Pd3CdMgSi in No. 160 / HSE06 (remark: doubtful: the cell and its end members may not have kept one structure) / mixing energy relative to Mg2Pd3Si and Cd2Pd3Si in the R-3m structure -10.92 meV atom⁻¹